Task: estimate the r2SCAN result for CsF₁₂In₃K₂ (R3̄m).
Answer: cell volume per atom 19.4 Å3/atom